As2 Ga3 P1 (space group C2), (100) face, thickness t = 11.8 Å by LDA => CBM depth below vacuum 4.34 eV
Cd2 Hg1 S1 Se2 (space group P3m1), (11-20) face, thickness t = 10.6 Å by HISS => CBM depth below vacuum 4.33 eV
S2 Sm1 Tl1 (space group R-3m), (11-20) face, thickness t = 4.1 Å by r²SCAN => CBM depth below vacuum 4.63 eV
SiS (silicon monosulfide) (space group Cmc2<sub>1</sub>), two-dimensional (2D) nanosheet, 1L by r²SCAN => CBM depth below vacuum 4.66 eV
Mg<sub>2</sub>C<sub>3</sub> (magnesium sesquicarbide) (space group C2/m), (010) face, thickness t = 14.0 Å by r²SCAN => CBM depth below vacuum 2.18 eV
Cd2 Se1 Te1 (space group I-42d), (110) face, thickness t = 8.9 Å by LDA => CBM depth below vacuum 4.48 eV
As4 Ge1 Sn1 Zn2 (space group I-4), (100) face, thickness t = 8.6 Å by HSEsol => CBM depth below vacuum 4.71 eV
GaAlP2 (space group P2/m), (001) surface, 19.4 Å film by PBEsol+D3(BJ)+SOC => CBM depth below vacuum 4.12 eV
Ba1 F8 Mo2 (space group Immm), (010) face, thickness t = 12.5 Å by GGA-PBEsol (remark: not the ground state) => CBM depth below vacuum 3.92 eV
Al1 Ga1 S3, two-dimensional (2D) nanosheet by r²SCAN+D3(BJ) => CBM depth below vacuum 3.65 eV
Ag1 In2 Na1 Te4 (space group I-42m), (100) face, thickness t = 12.8 Å by GGA-PBEsol => CBM depth below vacuum 4.22 eV
Hf1 S2 Se2 Ti1 (space group Pm), two-dimensional (2D) nanosheet, 2 ML by GGA-PBEsol => CBM depth below vacuum 5.51 eV
In2Al3P2As3 (space group C2), (100) surface, 4.5 Å film by r²SCAN => CBM depth below vacuum 4.83 eV
Al2 Ga1 Te3 (space group C2/m), two-dimensional (2D) nanosheet, 1L by HSE06+D3(BJ) => CBM depth below vacuum 3.01 eV
Hg1 Pb2 S3 (space group C2/m), (100) face, thickness t = 12.0 Å by GGA-PBEsol => CBM depth below vacuum 3.53 eV
Cs2LiFeCl6 (space group Fm-3m), (110) surface, 7.1 Å film by r²SCAN+rVV10 (remark: not the ground state) => CBM depth below vacuum 5.16 eV
Ge1 S1 Sn1 Te1 (space group Pm), two-dimensional (2D) nanosheet, 2 ML by LDA (remark: doubtful) => CBM depth below vacuum 4.91 eV
PbRu2O6 (space group P-31m), (11-20) surface, 10.5 Å film by HISS => CBM depth below vacuum 5.38 eV
S8 Se2 Sn5 (space group C2/m), two-dimensional (2D) nanosheet, 1L by LDA => CBM depth below vacuum 5.49 eV
Ag1 Br2 I1 (space group C2/m), (100) face, thickness t = 3.7 Å by sX-LDA => CBM depth below vacuum 4.70 eV
Cl5 Cs2 Ni1 (space group I4mm), (100) face, thickness t = 10.8 Å by HISS => CBM depth below vacuum 5.91 eV
Rb4KF5 (space group I4/mmm), (100) surface, 3.9 Å film by r²SCAN => CBM depth below vacuum 0.45 eV
Cd1 Fr1 I3 (space group C2/m), (110) face, thickness t = 17.4 Å by HSE => CBM depth below vacuum 2.83 eV
In2 S1 Se1, two-dimensional (2D) nanosheet by HSE => CBM depth below vacuum 4.21 eV